Compound  Symmetry  System  Theory  Result  expt.
B$_2$AsSb  R3m  (11$\bar{2}$0) surface, 7.0 Å thin film  PBE+D4  surface energy γ 1.50 J/m2  -
orthorhombic CsAgCl$_2$  -  (001) surface, 11.6 Å thin film  HSE06@PBE  theoretical E$_{gap}$ 4.20 eV  CsAgCl2 (Cmcm): optical gap = 4.38 eV (powder, indirect, microcrystals grown with NaCl additive (Na/Ag = 0.5), Tauc plot)